Simulation summary

Compound, Symmetry, Case, Theory, Result
lithium niobate-type ZnGeO3, -, "-2.4% biaxial strain in the (11-20) plane, other dimensions held", r2SCAN, threshold energy for strong absorption (10 per micrometer) 4.750 eV; reflectivity R(λ = 589 nm) 11.50 %; refractive index at 589 nm 2.026; imaginary part of the refractive index at 589 nm 0.000; refractive index at 193 nm 2.339; imaginary part of the refractive index at 193 nm 0.336
CsTaF6, R-3m, -, HSE06, threshold energy for strong absorption (10 per micrometer) 8.876 eV; reflectivity R(λ = 589 nm) 3.149 %; refractive index at 589 nm 1.431; imaginary part of the refractive index at 589 nm 0.000; refractive index at 193 nm 1.545; imaginary part of the refractive index at 193 nm 0.000
Cs2SnH5F, I4mm, on the lattice of Rb2SnH5F, r2SCAN, threshold energy for strong absorption (10 per micrometer) 4.968 eV; reflectivity R(λ = 589 nm) 8.938 %; refractive index at 589 nm 1.853; imaginary part of the refractive index at 589 nm 0.000; refractive index at 193 nm 2.331; imaginary part of the refractive index at 193 nm 0.674
ScBiO4, Cmmm, "+1% biaxial strain in the (010) plane, other dimensions held", MN12-SX, threshold energy for strong absorption (10 per micrometer) 3.278 eV; reflectivity R(λ = 589 nm) 15.42 %; refractive index at 589 nm 2.293; imaginary part of the refractive index at 589 nm 0.002; refractive index at 193 nm 2.162; imaginary part of the refractive index at 193 nm 0.567
BaPbAl4Se4Te4, C222, -, evGW0@r2SCAN, threshold energy for strong absorption (10 per micrometer) 3.236 eV; reflectivity R(λ = 589 nm) 22.27 %; refractive index at 589 nm 2.788; imaginary part of the refractive index at 589 nm 0.000; refractive index at 193 nm 2.069; imaginary part of the refractive index at 193 nm 2.033
NaCuC2, P4/mmm, -, HSE06, threshold energy for strong absorption (10 per micrometer) 3.239 eV; reflectivity R(λ = 589 nm) 10.94 %; refractive index at 589 nm 1.989; imaginary part of the refractive index at 589 nm 0.000; refractive index at 193 nm 1.556; imaginary part of the refractive index at 193 nm 0.750
ordered AlP0.4As0.6, I-4m2, at 4 GPa, r2SCAN, threshold energy for strong absorption (10 per micrometer) 3.808 eV; reflectivity R(λ = 589 nm) 25.65 %; refractive index at 589 nm 3.052; imaginary part of the refractive index at 589 nm 0.001; refractive index at 193 nm 1.612; imaginary part of the refractive index at 193 nm 3.079
SnPbSeTe, P4/nmm, -0.75% biaxial strain in the (001) plane, TASK, threshold energy for strong absorption (10 per micrometer) 1.132 eV; reflectivity R(λ = 589 nm) 53.39 %; refractive index at 193 nm 0.815; imaginary part of the refractive index at 193 nm 1.535